First-principles data

The recoil ejection of Ge from the surface of adsorbate-free rutile GeO<sub>2</sub>(110) (outward normal impulse on the germanium atom, bound to the surface via 6 oxygen neighbors and recessed 1.09 Å from the highest atom, 1.07 nm² simulation cell at 0 K) was studied in r²SCAN molecular dynamics (remark: not checked against measurements), where its outward translational energy of desorbed GeO<sub>2</sub> (estimated, 9.551 eV recoil) equals 0.47 eV, its outward translational energy of desorbed GeO<sub>2</sub> (estimated, 13.39 eV recoil) equals 3.54 eV and its outward translational energy of desorbed GeO<sub>2</sub> (estimated, 22.31 eV recoil) equals 11.28 eV.